First-principles data

Formula	System	Functional	Remark	Result
InGaZnO4 in a low-density amorphous state at 5.53 g/cm³	O atom (bonded to 1 In, 1 Ga and 1 Zn; 2.92 Å from the defect) at an O vacancy holding one H (charge -1; as H on metal; the missing O was bonded to 1 In, 2 Ga and 1 Zn; nearest metals Ga at 1.8 Å, In at 2.5 Å, Ga at 2.5 Å, Zn at 2.7 Å and Zn at 2.9 Å)	r2SCAN	not checked against measurements; a learned potential made the glass; it may ionize in a larger cell; metals trap two of the electrons, and in HSE06 such forms are almost never as stable as charge +1; includes a lasting rearrangement of the glass; without the cell's charged background, about 0.2 eV higher per unit of positive charge; with the core hole its sign may differ	initial-state contribution to the O 1s binding energy shift from the average over O atoms in the defect-free film -0.92 eV; initial-state chemical shift of the O 1s XPS binding energy from the same atom's defect-free value -0.48 eV
non-crystalline In–Ga–Zn oxide with [In]:[Ga]:[Zn] = 2:3:1	O atom (neighbours Ga at 1.79 Å (which has 4 O), Ga at 2.00 Å (5 O), In at 2.13 Å (5 O); 2.48 Å from the defect) at interstitial H (charge -1; as H on metal; nearest metals Ga at 1.8 Å, In at 2.0 Å, Ga at 2.8 Å, Ga at 3.0 Å and Ga at 3.2 Å)	r2SCAN	not checked against measurements; a learned potential made the glass; usually not the lowest form at this charge; without the cell's charged background, about 0.2 eV higher per unit of positive charge; with the core hole its sign may differ	initial-state contribution to the O 1s binding energy shift from the average over O atoms in the defect-free film -0.54 eV; initial-state chemical shift of the O 1s XPS binding energy from the same atom's defect-free value -0.57 eV
amorphous In-Ga-Zn oxide (In:Ga:Zn = 3:1:1)	O atom (bonded to 1 In, 1 Ga and 2 Zn; 3.40 Å from the defect) at an O vacancy holding one H (charge +1; as H on metal; the missing O was bonded to 2 In and 1 Zn; nearest metals In at 1.8 Å, Zn at 1.9 Å, In at 2.1 Å, In at 3.3 Å and Zn at 3.4 Å)	r2SCAN	not checked against measurements; a learned potential made the glass; includes a lasting rearrangement of the glass; without the cell's charged background, about 0.2 eV higher per unit of positive charge; with the core hole its sign may differ	initial-state contribution to the O 1s binding energy shift from the average over O atoms in the defect-free film 0.52 eV; initial-state chemical shift of the O 1s XPS binding energy from the same atom's defect-free value -0.30 eV
non-crystalline In–Ga–Zn oxide with [In]:[Ga]:[Zn] = 1:3:6	O atom (bonded to 3 Zn; 3.21 Å from the defect) at an O vacancy holding one H (charge +1; as H on metal; the missing O was bonded to 2 Ga and 2 Zn; nearest metals Ga at 1.9 Å, Zn at 2.1 Å, Zn at 2.5 Å, Ga at 3.0 Å and Zn at 3.1 Å)	r2SCAN	not checked against measurements; a learned potential made the glass; without the cell's charged background, about 0.2 eV higher per unit of positive charge; with the core hole its sign may differ	initial-state contribution to the O 1s binding energy shift from the average over O atoms in the defect-free film -0.63 eV; initial-state chemical shift of the O 1s XPS binding energy from the same atom's defect-free value 0.06 eV
non-crystalline In–Ga–Zn oxide with [In]:[Ga]:[Zn] = 1:4:1	O atom (bonded to 1 In and 2 Ga; 3.28 Å from the defect) at an O vacancy holding one H (charge +1; as H on metal; the missing O was bonded to 1 In and 2 Ga; nearest metals Ga at 1.9 Å, In at 2.5 Å, Ga at 2.9 Å, Ga at 2.9 Å and Ga at 3.3 Å)	r2SCAN	not checked against measurements; a learned potential made the glass; without the cell's charged background, about 0.2 eV higher per unit of positive charge; with the core hole its sign may differ	initial-state contribution to the O 1s binding energy shift from the average over O atoms in the defect-free film 0.16 eV; initial-state chemical shift of the O 1s XPS binding energy from the same atom's defect-free value 0.17 eV
non-crystalline In–Ga–Zn oxide with [In]:[Ga]:[Zn] = 1:3:2	O atom (bonded to 1 Ga and 3 Zn; 3.00 Å from the defect) at an O vacancy holding one H (charge +1; as H on metal; the missing O was bonded to 1 In, 1 Ga and 2 Zn; nearest metals Ga at 1.7 Å, Zn at 2.1 Å, Zn at 2.3 Å, In at 2.8 Å and Ga at 3.5 Å)	r2SCAN	not checked against measurements; a learned potential made the glass; without the cell's charged background, about 0.2 eV higher per unit of positive charge; with the core hole its sign may differ	initial-state contribution to the O 1s binding energy shift from the average over O atoms in the defect-free film 0.68 eV; initial-state chemical shift of the O 1s XPS binding energy from the same atom's defect-free value 0.09 eV
non-crystalline In–Ga–Zn oxide with [In]:[Ga]:[Zn] = 2:1:1	O atom (bonded to 2 In and 2 Ga; 2.81 Å from the defect) at an O vacancy holding one H (charge +1; as H on metal; the missing O was bonded to 2 Ga and 1 Zn; nearest metals Ga at 1.8 Å, Zn at 1.9 Å, Ga at 2.6 Å, Ga at 2.7 Å and Ga at 3.7 Å)	r2SCAN	not checked against measurements; a learned potential made the glass; without the cell's charged background, about 0.2 eV higher per unit of positive charge; with the core hole its sign may differ	initial-state contribution to the O 1s binding energy shift from the average over O atoms in the defect-free film 0.94 eV; initial-state chemical shift of the O 1s XPS binding energy from the same atom's defect-free value 0.05 eV
amorphous ternary oxide containing indium and gallium in a mole ratio of 3 to 1	O atom (neighbours Ga at 1.89 Å (which has 4 O), In at 2.29 Å (5 O), In at 2.34 Å (5 O), In at 2.36 Å (6 O)), pristine, quenched model 2	r2SCAN	not checked against measurements; a learned potential made the glass	initial-state contribution to the O 1s binding energy shift from the average over O atoms in the defect-free film 0.17 eV